Calculated properties

Crystal	System	Functional	Remark	Result
Si(100)-2×1 fully covered by H–Si–Si–OH dimers with the same orientation along the row	methoxo(methyl)bis(methylcyclopentadienyl)hafnium adsorbed, 1.18 nm² cell, gas at 10 Pa	transition-state theory on HSE06-D3(BJ)//r2SCAN+rVV10	not checked against measurements	log10(θ) at adsorption-desorption equilibrium for the intact molecule, 250 °C, reactions ignored -6.4
a-HfO₂ surface covered with fluorine at 6.7 atoms/nm²	reaction F* + Hf(NMe2)4 → NMe2* + HfF(NMe2)3 (Hf(NMe2)4 = tetrakis(dimethylamido)hafnium), 1.19 nm² cell, gas at 10 Pa	transition-state theory on ωB97M-V//r2SCAN+rVV10	r2SCAN+rVV10 missed its lab check on sticking probabilities; crowded by its periodic images; one patch of a glass that a learned potential made; the slab has a lower form	Arrhenius activation energy of the reaction from the adsorbed state at 250 °C 0.52 eV; log10[k(250 °C)/s⁻¹] for the adsorbed precursor state reacting 7.4; log10 of the back-reaction rate constant in s⁻¹ at 250 °C 10.3; log10(forward TOF / s⁻¹) at 250 °C, without the back reaction 4.1
W-terminated WC(0001), bare	MoO2Cl2 adsorbed on a full inhibitor layer of aniline (bound by aniline → C6H6N* + ½ H2; 3.4 per nm²), 0.88 nm² cell	rev-vdW-DF2//r2SCAN+rVV10	not checked against measurements; the layer has a lower form	adsorption energy for molecular (undissociated) adsorption, negative if favorable -1.10 eV
amorphous WO₃ with 4.1 × 10¹⁴ OH/cm² (model of W native oxide)	MoCl5 adsorbed on a full inhibitor layer of trimethoxy(propyl)silane (bound by Si(nPr)(OMe)3 + H* → SiC5H13O2* + CH4O; 2.0 per nm²), less one molecule per cell,, 1.46 nm² cell	transition-state theory on HSE06-D3(BJ)//r2SCAN+rVV10	not checked against measurements; one patch of a glass that a learned potential made; with estimated vibrations	Arrhenius activation energy Ea,des for desorption of the intact molecule, T = 400 °C 0.97 eV; log10 of the rate coefficient for molecular desorption in s⁻¹ at 250 °C 7.9; log10 of the rate coefficient for molecular desorption in s⁻¹ at 400 °C 10.0; log10 of the rate coefficient for molecular desorption in s⁻¹ at 550 °C 11.3
clean Cu(111)	bis(2,4-dimethylpentadienyl)ruthenium adsorbed on a full inhibitor layer of aniline (bound by aniline → C6H6N* + ½ H2; 5.4 per nm²), less one molecule per cell,, 1.48 nm² cell, gas at 10 Pa	transition-state theory on r2SCAN+rVV10	not checked against measurements; with estimated vibrations	log10(θ) at adsorption-desorption equilibrium for the intact molecule, 250 °C, reactions ignored -10.3
(101) face of α-cristobalite (SiO₂) bearing 4.9 NH₂ groups per square nanometer	reaction N-H* + RuCp2 → N-Ru(C5H5)* + CpH (RuCp2 = bis(cyclopentadienyl)ruthenium), 1.63 nm² cell, gas at 10 Pa	transition-state theory on optB88-vdW//r2SCAN+rVV10	r2SCAN+rVV10 missed its lab check on sticking probabilities; a higher saddle may lie on the way; the slab has a lower form; the surface is metastable, as it has a lower form	log10 of net reaction events per site per second at 150 °C, disregarding competing reactions -18.5; log10 of net reaction events per site per second at 250 °C, disregarding competing reactions -14.4; log10 of net reaction events per site per second at 350 °C, disregarding competing reactions -11.9; log10 of net reaction events per site per second at 450 °C, disregarding competing reactions -10.2
clean Ir(111)	reaction [C4H9S]* + HfCl4 → Cl* + [C4H9S]HfCl3 at a full inhibitor layer of butanethiol (bound by BuSH → C4H9S* + ½ H2; 5.7 per nm²), less one molecule per cell,, 1.59 nm² cell	optB88-vdW//r2SCAN+rVV10	not checked against measurements; from a constrained structure, not a true saddle; the top may be a constrained point on the way into the layer	TS energy relative to separated reactants 0.78 eV
wurtzite CoO(0001) with 5.7 bridging OH per nm² (a model of cobalt's native oxide)	tricarbonyl(trimethylenemethane)ruthenium adsorbed on a full inhibitor layer of 3-hexyne (bound by hexyne + H* → C6H11*; 2.8 per nm²), 1.40 nm² cell	r2SCAN+rVV10	-	shortest O–H distance between the molecule and an inhibitor (O in the molecule, H in the inhibitor) 2.45 Å; height of the precursor's Ru relative to the undisturbed layer's topmost non-H atom 2.5 Å; Bader charge of the adsorbate -0.01 e
wurtzite-phase ZnO(0001) hydroxylated to a coverage of 5.6 bridge-bonded OH per nm²	reaction Ru(tmm)(CO)3 → RuC7H6O3* (in which the surface's O-H bond parts; Ru(tmm)(CO)3 = tricarbonyl(trimethylenemethane)ruthenium) at a full inhibitor layer of (dimethylamino)trimethylsilane (bound by SiMe3(NMe2) + H* → SiC3H9* + C2H7N; 2.8 per nm²), less one molecule per cell,, 1.44 nm² cell, gas at 10 Pa	transition-state theory on HSE06-D3(BJ)//r2SCAN+rVV10	not checked against measurements; the polar slab has an unscreened field; with estimated vibrations	Arrhenius activation energy of the reaction from the adsorbed state at 250 °C 0.57 eV; log10[k(250 °C)/s⁻¹] for the adsorbed precursor state reacting 6.4; log10(forward TOF / s⁻¹) at 250 °C, without the back reaction 0.2
bare tetragonal W2N(001), of the β-Mo2N type versus methylated amorphous SiO2 (a model of SiOCH), with 2.8 Si-CH3 and 1.4 OH per nm²	initial uptake of bis(ethylcyclopentadienyl)ruthenium with no inhibitor, precursor at 10 Pa	transition-state theory on r2SCAN+rVV10 (no better than guessing on published processes)	this method missed its lab check on sticking probabilities; first steps on ideal surfaces, not a film's selectivity; one patch of a glass that a learned potential made; the limits are for a further step that takes 1 s or no time; the slab has a lower form; the slab may have a lower form; this approach missed its lab check on selectivity; uptake on SiOCH may be too high; uptake on W2N(001) may be too high	lower bound on log10 of the W₂N(001):SiOCH uptake-rate ratio at 150 °C 18.8; upper end of the estimated range of log10 of the W₂N(001)-to-SiOCH uptake rate ratio at 150 °C 22.8
bare Ru(0001)	bis(2,4-dimethylpentadienyl)ruthenium adsorbed on a full inhibitor layer of (dimethylamino)trimethylsilane (bound by SiMe3(NMe2) → SiC5H14N* + ½ H2; 1.9 per nm²), 1.57 nm² cell	r2SCAN+rVV10	not checked against measurements	adsorption energy for molecular (undissociated) adsorption, negative if favorable -0.70 eV
clean W(110)	tetrakis(dimethylamido)hafnium adsorbed on a full inhibitor layer of butylsilane (bound by SiH3(nBu) → SiC4H11* + ½ H2; 4.7 per nm²), 1.48 nm² cell	r2SCAN+rVV10	-	shortest Hf–H distance between the molecule and an inhibitor (Hf in the molecule, H in the inhibitor) 3.18 Å; height of the precursor's Hf relative to the undisturbed layer's topmost non-H atom 3.2 Å; Bader charge of the adsorbate 0.02 e
amorphous Al2O3 with 7.2 OH per nm²	WOCl4 adsorbed on a full inhibitor layer of (dimethylamino)trimethylsilane (bound by SiMe3(NMe2) + H* → SiC3H9* + C2H7N; 2.7 per nm²), less one molecule per cell,, 1.11 nm² cell	transition-state theory on optB88-vdW//r2SCAN+rVV10	not checked against measurements; one patch of a glass that a learned potential made; the adsorbed precursor has a lower state, perhaps behind a barrier; the slab has a lower form; with estimated vibrations	Arrhenius activation energy Ea,des for desorption of the intact molecule, T = 400 °C 1.44 eV; log10 of the rate coefficient for molecular desorption in s⁻¹ at 250 °C 3.8; log10 of the rate coefficient for molecular desorption in s⁻¹ at 400 °C 6.9; log10 of the rate coefficient for molecular desorption in s⁻¹ at 550 °C 8.9
Si₀.₅Ge₀.₅(100) surface in which each Si–Ge dimer has OH on Si and H on Ge, with the OH alternating between the two sides of the row	reaction Ge-H* + Ru(tmm)(CO)3 → Ge-Ru(CO)3(tmm·H)* (Ru(tmm)(CO)3 = tricarbonyl(trimethylenemethane)ruthenium) at a full inhibitor layer of (dimethylamino)trimethylsilane (bound by SiMe3(NMe2) + H* → SiC3H9* + C2H7N; 3.3 per nm²), less one molecule per cell,, 1.22 nm² cell, gas at 10 Pa	transition-state theory on HSE06-D3(BJ)//r2SCAN+rVV10	not checked against measurements; from a constrained structure, not a true saddle; one random arrangement of the alloy; the product can fall back, so it assumes a further step that takes 1 s; with estimated vibrations	log10 of net reaction events per site per second at 150 °C, disregarding competing reactions -24.1; log10 of net reaction events per site per second at 250 °C, disregarding competing reactions -22.2; log10 of net reaction events per site per second at 350 °C, disregarding competing reactions -21.0
bare TiN(100)	MoO2Cl2 adsorbed on a full inhibitor layer of octylphosphonic acid (bound by OctPO3H2 → PC8H18O3* + ½ H2; 5.0 per nm²), 1.78 nm² cell, gas at 10 Pa	transition-state theory on optB88-vdW//r2SCAN+rVV10	not checked against measurements; with estimated vibrations	log10(θ) at adsorption-desorption equilibrium for the intact molecule, 400 °C, reactions ignored -9.5
clean Pt(111)	tetraisopropoxohafnium adsorbed, 1.67 nm² cell, gas at 10 Pa	transition-state theory on optB88-vdW//r2SCAN+rVV10	not checked against measurements; its electronic state is in doubt	log10(θ) at adsorption-desorption equilibrium for the intact molecule, 250 °C, reactions ignored 0.0
β-Si3N4(0001) with 6.0 OH and 6.0 NH per nm², carrying the product of Mo(cht)(CO)3 → Mo(cht)(CO)2* + CO	reaction Mo(cht)(CO)2* + H2 → MoH(CO)2(cht·H)*, 1.50 nm² cell, gas at 10 Pa	transition-state theory on HSE06-D3(BJ)//r2SCAN+rVV10	not checked against measurements; an approximate top, which may be no true saddle; the precursor's own reaction is doubtful; the slab has a lower form; with estimated vibrations	log10[k(250 °C)/s⁻¹] for the adsorbed precursor state reacting -2.8
clean Mo(110)	reaction MoF6 → MoF5* + F* at a full inhibitor layer of butanal (bound by butanal → C4H7O* + ½ H2; 5.9 per nm²), 1.54 nm² cell, gas at 10 Pa	transition-state theory on optB88-vdW//r2SCAN+rVV10	not checked against measurements; each molecule is taken to wait as the bound ion; from a constrained structure, not a true saddle; the adsorbed precursor is ionized, so this holds only at about one per cell; the inhibitors move aside, over an unknown barrier; the top may be a constrained point on the way into the layer; with estimated vibrations	Arrhenius activation energy of the reaction from the adsorbed state at 400 °C 1.38 eV; log10[k(400 °C)/s⁻¹] for the adsorbed precursor state reacting 1.9; log10(forward TOF / s⁻¹) at 400 °C, without the back reaction 1.2
a-Si₂N₂O (NH₂: 1.7 nm⁻², OH: 3.4 nm⁻², NH: 3.4 nm⁻²)	bis(ethylcyclopentadienyl)ruthenium adsorbed on a full inhibitor layer of (dimethylamino)trimethylsilane (bound by SiMe3(NMe2) + H* → SiC3H9* + C2H7N; 2.5 per nm²), less one molecule per cell,, 1.18 nm² cell	optB88-vdW//r2SCAN+rVV10	not checked against measurements; one patch of a glass that a learned potential made; the slab has a lower form	adsorption energy for molecular (undissociated) adsorption, negative if favorable -0.98 eV
uncovered cubic TaN(100) in a distorted form	reaction Ru(acac)3 → Ru(acac)2* + acac* (Ru(acac)3 = tris(acetylacetonato)ruthenium), 1.54 nm² cell, gas at 10 Pa	transition-state theory on optB88-vdW//r2SCAN+rVV10	r2SCAN+rVV10 missed its lab check on sticking probabilities; a structure isn't fully relaxed; from a constrained structure, not a true saddle; its electronic state is in doubt; the ideal slab's distortion is peculiar to this cell; with estimated vibrations	base-10 logarithm of the reactive sticking coefficient, 250 °C 0.0
clean Rh(111)	tricarbonyl(trimethylenemethane)ruthenium adsorbed on a full inhibitor layer of aniline (bound by aniline → C6H6N* + ½ H2; 3.0 per nm²), less one molecule per cell,, 0.99 nm² cell	transition-state theory on r2SCAN+rVV10	not checked against measurements; r2SCAN+rVV10's magnetism here may be an artefact; with estimated vibrations	Arrhenius activation energy Ea,des for desorption of the intact molecule, T = 250 °C 0.72 eV; log10 of the attempt frequency for molecular desorption in s⁻¹ at 250 °C 17.6; log10 of the rate coefficient for molecular desorption in s⁻¹ at 150 °C 8.9; log10 of the rate coefficient for molecular desorption in s⁻¹ at 250 °C 10.6; log10 of the rate coefficient for molecular desorption in s⁻¹ at 350 °C 11.7
model Ru native oxide: disordered RuO₂ overlayer on Ru(0001), 3.8 OH per nm²	reaction C6H6N* + H2O → aniline + OH* at a full inhibitor layer of aniline (bound by aniline + OH* → C6H6N* + H2O; 3.8 per nm²), 1.57 nm² cell	r2SCAN+rVV10	this method missed its lab check on layers' densities and losses; a higher saddle may lie on the way; its electronic state is in doubt; one patch of a glass that a learned potential made	activation energy from the adsorbed state 1.15 eV
H-terminated 4H-SiC(0001) (one H per surface Si atom)	reaction Si-H* + MoF6 → Si-F* + MoHF5, 0.98 nm² cell	r2SCAN+rVV10	not checked against measurements; on the hexagonally stacked one of this polytype's two terraces	energy of the adsorbed products relative to the separated reactants -0.45 eV; ΔE, separated reactants → separated products -0.08 eV; by-product desorption energy 0.37 eV